Computed values

| crystal | symmetry | system | method | result |
|---|---|---|---|---|
| bixbyite In2O3 | Ia-3 | Zn on In's site next to Zr on In's site, charge +1, spin 1/2, on the In site with 6 O at a mean 2.19 Å and the In site with 6 O at a mean 2.19 Å, about C1 symmetry, nucleus: In with 6 O at 2.14 to 2.27 Å, 2.27 Å from the atom with the most spin | r2SCAN on HSE06 geometries | indium-115 quadrupole coupling constant eQV_zz/h 157 MHz; Voronoi spin population of the atom -0.005 electrons |
| ZnO | - | Cu$_\text{Zn}$-In$_\text{Zn}$ associate, charge +1, spin 1/2, about C1 symmetry, nucleus: In with 4 O at 2.03 to 2.06 Å, part of the defect, 3.39 Å from the atom with the most spin | r2SCAN on HSE06 geometries | indium-115 quadrupole coupling constant eQV_zz/h -66.6 MHz; Voronoi spin population of the atom 0.000 electrons |
| GaN | - | Fe$_\text{Ga}$-In$_\text{Ga}$ associate, charge +1, spin 2, about Cs symmetry, nucleus: In with 4 N at 2.09 to 2.16 Å, part of the defect, 3.2 Å from the atom with the most spin | HSE06 | indium-115 quadrupole coupling constant eQV_zz/h 147 MHz; asymmetry of the EFG tensor 0.32; Voronoi spin population of the atom 0.005 electrons; atomic s spin population ρ$_s$ (PAW sphere) 0.005 electrons; d-orbital spin population in the atom's PAW sphere -0.002 electrons |
| InGaZnO$_4$ | P2/m | Li$_\text{Zn}$-Sn$_\text{Ga}$ associate, Ga and Zn ordered in rows, charge +1, spin 1/2, about C1 symmetry, nucleus: In with 6 O at 2.15 to 2.24 Å, 4.61 Å from the atom with the most spin | r2SCAN on HSE06 geometries | indium-115 quadrupole coupling constant eQV_zz/h 189 MHz; Voronoi spin population of the atom -0.001 electrons |